Calculated properties

Calculations on AuNiSn$_{2}$ (P$\bar{3}$m1, #164) with BLYP yield an atomic volume of 21.8 Å3/atom.
Calculations on Mn$_{3}$Zn (I4/mmm, #139) with DFT (PBE) yield a net magnetic moment μ of 0.54 Bohr magnetons per atom.
Calculations on NiO$_{6}$PtV$_{2}$ (Pbam, #55) with r2SCAN meta-GGA yield a calculated E$_{g}$ sampled on the k-grid (possibly larger than the full-zone gap, set to 0 when less than 0.1 eV) of 0.00 eV.
Calculations on GeO$_{8}$Si$_{2}$Sn (Imm2, #44) (+1% uniaxial strain along [010]) with rSCAN yield an electron band mass of 0.32 m_e.
Calculations on AlGeNa$_{3}$Se (Ima2, #46) with SevenNet-0+D3(BJ) (machine-learned potential) yield an E$_{form}$ of -0.51 eV/atom.
With rVV10, we obtain for PbSc$_{2}$Te$_{4}$ (R$\bar{3}$m, #166) a lowest ω$_{opt}$(Γ) (< 0 if imaginary) of 38.88 cm-1.
Calculations on Li2BaI4 (P-42m) with DFT (PBEsol) yield an atomic volume of 44.3 Å3/atom.
Calculations on Cd2Mg2S3Te (P3m1) with DFT-LDA yield a calculated bandgap energy of 0.33 eV.
With r2SCAN meta-GGA, we obtain for N$_{8}$PbSi$_{5}$ (R$\bar{3}$m, #166) an atomic volume of 9.4 Å3/atom.
With DFT-LDA, we obtain for Cr$_{2}$I$_{2}$OS (Pmm2, #25) an E$_{form}$ of -0.95 eV/atom.
Calculations on Mg2InAl3O8 (Cm) with DFT (PBEsol) yield an electron band mass of 0.33 m_e.
Calculations on cubic perovskite O$_{3}$PbTi with DFT (PBE) (remark: doubtful: it includes the strain energy of another functional's geometry) yield an E$_{form}$ of -2.28 eV/atom. As measured, O3PbTi (distorted CaTiO3 type, P4mm) has a formation enthalpy of -286.5 kcal/mol, or -2.485 eV/atom (298 K).
With DFT (PBEsol), we obtain for CrO$_{2}$Pt (R$\bar{3}$m, #166) (remark: not the ground state) a net magnetic moment μ of 0.73 Bohr magnetons per atom.
Calculations on In6P3As2Sb (P-4m2) with PET-OMAD-S (machine-learned potential) yield a Hill-averaged shear modulus G$_{H}$ of 25.13 GPa, an aggregate Young's modulus Y (VRH) of 65.46 GPa, a C$_{11}$ of 93.70 GPa, a C$_{12}$ of 26.85 GPa, a C$_{13}$ of 44.43 GPa and a C$_{33}$ of 77.49 GPa.
Calculations on C$_{2}$PbSi (P6$_{3}$mc, #186) (on the lattice of SnSiC2) with DFT (PBE) yield a mean nearest-neighbor separation of 1.942 Å and a ⟨d⟩ from the Pb site to its 4 NNs of 2.171 Å.
Calculations on GeSi$_{2}$Sn (P$\bar{4}$m2, #115) (+1% biaxial strain in the (110) plane) with PET-MAD-S 1.6 (machine-learned potential) yield a lowest ω$_{opt}$(Γ) (< 0 if imaginary) of 88.59 cm-1.
Calculations on As$_{2}$Ga$_{2}$Mg (Cmmm, #65) (on the lattice of CdGa2As2) with DFT-LDA (remark: doubtful) yield a density of states N(E) averaged over approximately E$_{F}$ ± 0.2 eV of 0.375 states/eV per atom.
Calculations on a two-dimensional crystal of BrNV with DFT (PBE) yield a mean nearest-neighbor separation of 2.173 Å, a thickness d from the bottommost to the topmost atom of 2.458 Å, an a-axis lattice constant of 3.203 Å and a ⟨d⟩ from the V site to its 3 NNs of 1.924 Å.
Calculations on PdPt (P$\bar{3}$m1, #164) with PET-OMat-S (machine-learned potential) yield an E$_{form}$ of 0.02 eV/atom.
With DFT-LDA, we obtain for In$_{4}$SSe$_{3}$ (P3m1, #156) (P3m1 order with 0% unlike pairs) a calculated bandgap energy of 0.24 eV.
Calculations on HfNiSi (F-43m) (+3% biaxial strain in the (001) plane) with GW (G0W0@PBE) yield a calculated lowest direct band-gap energy E$_{dir}$ of 1.739 eV.
Calculations on a two-dimensional crystal of NiO with RPBE yield an electron work function of 4.43 eV.
With MACE-MPA-0+D3(BJ) (machine-learned potential), we obtain for trigonal Ga4Te2SeS (P3m1, no. 156) (-2.4% [11-20] uniaxial strain) an atomic volume of 26.1 Å3/atom.
Calculations on GeO$_{4}$Sn$_{3}$ (P2$_{1}$, #4) (-3% biaxial strain in the (010) plane) with HSE06@PBE yield a calculated bandgap energy of 2.11 eV.